{"formula": "orthorhombic Sr2V2O5", "sg": "Pmmm", "xc": "optPBE-vdW", "magnetic moment [μB per atom]": 0.17}
{"formula": "tetragonal Ti2Co4GeAl", "sg": "P4/mmm", "xc": "OFR2", "magnetic moment [μB per atom]": 0.38}
{"formula": "orthorhombic FeAg3F7", "sg": "Cmmm", "case": "under +1.8% shear between [100] and [001]", "xc": "PBEsol", "magnetic moment [μB per atom]": 0.36}
{"formula": "Gd2MoO2", "sg": "I4/mmm", "case": "on the lattice of Gd2BiO2", "xc": "MVS", "magnetic moment [μB per atom]": 3.62}
{"formula": "Ni5LiP", "sg": "P4/mmm", "xc": "r2SCAN-L", "magnetic moment [μB per atom]": 0.13}
{"formula": "triclinic NaMnPO5", "sg": "P-1", "xc": "PBEsol+U", "magnetic moment [μB per atom]": 0.00}
{"formula": "tetragonal Co4NiAl3", "sg": "P4mm", "xc": "r2SCAN", "magnetic moment [μB per atom]": 0.74}
{"formula": "MgCoIrSn", "sg": "F-43m", "case": "-1.5% biaxial strain in the (110) plane", "xc": "PBEsol", "magnetic moment [μB per atom]": 0.08}
{"formula": "tetragonal MnPt7Si2", "sg": "I4/mmm", "xc": "r2SCAN", "magnetic moment [μB per atom]": 0.44}
{"formula": "triclinic CuFeBr2I2", "sg": "P1", "case": "biaxially strained by +2% in the (010) plane, cell otherwise fixed", "xc": "PBEsol", "magnetic moment [μB per atom]": 0.00}
{"formula": "cubic TaRuFeIn", "sg": "F-43m", "case": "at the lattice parameters of TaRuFeAl", "xc": "r2SCAN", "magnetic moment [μB per atom]": 0.00}
{"formula": "tetragonal MnAu14Sn", "sg": "P4/mmm", "xc": "BEEF-vdW", "magnetic moment [μB per atom]": 0.28}
{"formula": "trigonal Ta2WVTe8", "sg": "P3m1", "xc": "r2SCAN+rVV10", "remark": "doubtful: the cells may be in different spin or electronic states, so their differences needn't come from the stated change", "magnetic moment [μB per atom]": 0.08}
{"formula": "monoclinic Mg5FeS6", "sg": "C2/m", "xc": "TASK", "magnetic moment [μB per atom]": 0.33}
{"formula": "triclinic Zr2CrWTa4C8", "sg": "P-1", "case": "under biaxial strain of +1.5% in the (001) plane", "xc": "OFR2", "magnetic moment [μB per atom]": 0.13}
{"formula": "Ti3Fe3CN5", "sg": "P3m1", "case": "on the lattice of Ti3Al3CN5", "xc": "PBEsol", "magnetic moment [μB per atom]": 0.22}
{"formula": "hexagonal TaVGe", "sg": "P-62m", "xc": "PBEsol+SOC", "magnetic moment [μB per atom]": 0.33}
{"formula": "tetragonal ordered Fe2Ga0.5Al2.5", "sg": "P4/mmm", "case": "ferromagnetic", "xc": "LDA", "magnetic moment [μB per atom]": 0.14}
{"formula": "hexagonal chromium(II) selenide", "sg": "P63/mmc", "xc": "PBEsol", "magnetic moment [μB per atom]": 1.67}
{"formula": "tetragonal Ti8CoZn3", "sg": "P4/mmm", "case": "under +1.5% shear between [110] and [001]", "xc": "BEEF-vdW", "magnetic moment [μB per atom]": 0.02}
{"formula": "tetragonal MoCo2Ni", "sg": "I-4m2", "xc": "r2SCAN", "magnetic moment [μB per atom]": 0.64}
{"formula": "tetragonal CaCrCoC2", "sg": "I-4m2", "case": "↑↑↓ spin order", "xc": "PBEsol", "remark": "doubtful", "magnetic moment [μB per atom]": 0.07}
{"formula": "cubic FeIr3", "sg": "Pm-3m", "xc": "HSE03", "magnetic moment [μB per atom]": 1.02}
{"formula": "tetragonal Na2MnSnSe4", "sg": "I-4", "case": "+2.4% uniaxial deformation along [001]", "xc": "TASK", "magnetic moment [μB per atom]": 0.00}
{"formula": "tetragonal U2N2Te", "sg": "I4/mmm", "case": "under +1.8% shear between [100] and [001]", "xc": "PBEsol", "magnetic moment [μB per atom]": 0.80}
{"formula": "monoclinic MgVF6", "sg": "C2/m", "case": "C2/m configuration, 56% heteroatomic pairs", "xc": "HSE06", "magnetic moment [μB per atom]": 0.12}
{"formula": "hexagonal PtNi7", "sg": "P-6m2", "xc": "LDA", "magnetic moment [μB per atom]": 0.58}
{"formula": "MnS5F", "sg": "C2", "xc": "r2SCAN+rVV10", "magnetic moment [μB per atom]": 0.52}
{"formula": "rhombohedral CuCrTe2", "sg": "R-3m", "case": "at 8 gigapascals", "xc": "TM", "magnetic moment [μB per atom]": 0.57}
{"formula": "Ag2MnSeO6", "sg": "R3", "case": "spins 120° spiral", "xc": "HSE06", "magnetic moment [μB per atom]": 0.00}
{"formula": "orthorhombic VFe2C", "sg": "Pna21", "case": "-2.25% [100] uniaxial strain, lateral dimensions fixed", "xc": "PBEsol", "magnetic moment [μB per atom]": 0.25}
{"formula": "rhombohedral KDyTe2", "sg": "R-3m", "xc": "PBEsol", "magnetic moment [μB per atom]": 1.23}